formula & symmetry & case & theory & remark & result \\
\hline
N dopant at the O site of amorphous In-Zn-O with cation ratio In:Zn = 5:1 & - & average over sites & HISS & a learned potential made the glass; not checked against measurements, and a related check on crystals missed; a single hole may be bound too weakly & effective correlation energy U 0.18 eV \\
cubic Li2MgTl & Fm-3m, No. 225 & DFT-r2SCAN optimised crystal structure & r2SCAN & - & mean Fermi velocity 10.8 ×10⁵ m/s \\
La/Sc co-doped SrTiO3 perovskite (2 La replacing Sr and 2 Sc replacing Ti per 8 f.u.) & - & one quasi-random cell, stress-free, space group Cc & PBEsol & not checked against measurements; its symmetry isn't settled & lowest zone-center optical phonon (40-atom cell, no LO-TO splitting) 14 cm-1; highest zone-center optical phonon (40-atom cell, no LO-TO splitting) 790 cm-1 \\
the reactant complex of the gas-phase reaction HfCl4 + Si(NH2)(OSiH3)3 → Hf(NH2)Cl3 + SiCl(OSiH3)3 & - & singlet; second reactant: a molecular model of an amino group on oxide; surface modeled: silicon oxynitride & PBE0-D3(BJ)//ωB97X-D3(BJ) & not checked against measurements & enthalpy at 298 K relative to the separated reactants -117.3 kJ/mol \\
isolated neutral Ca–Hf atom pair & - & lowest electronic state found, relative to the separated-atom limit & scalar-relativistic ωB97M-V & not checked against measurements; lacks spin-orbit coupling, which matters here & interaction energy (2.8 Å apart) 0.287 eV \\
isolated neutral Mo–I atom pair & - & lowest state found, φ defined by V(r) = (Z_1Z_2e²/4πε_0r)φ(r) & scalar-relativistic r²SCAN & not checked against measurements & screening function (2.4 Å apart) -0.000185 \\
a-InGaZnO4 at a low density of 5.53 g/cm³ & - & Zn atom (neighbours O at 1.92, 1.92, 1.92 and 2.27 Å; nearest metal Ga at 3.09 Å; 2.8 Å from the defect) at interstitial H (charge +1; as a hydroxyl; nearest metals In at 2.6 Å, In at 2.6 Å, Zn at 2.8 Å, Ga at 3.0 Å and Ga at 3.0 Å) & HSE06 ΔSCF on r²SCAN geometries & not checked against measurements; a learned potential made the glass; without the cell's charged background, about 0.2 eV higher per unit of positive charge & core-level Zn 2p binding-energy shift (relative to its element's mean in the defect-free film) 0.46 eV \\
ZrO2:Zn (Pca2₁, 3.12% cation-site substitution, 1.56% of O sites vacant for charge balance) & - & fully relaxed, single Zr31ZnO63 SQS & LDA & not checked against measurements & Hill bulk modulus 214 GPa; Hill shear modulus 101 GPa \\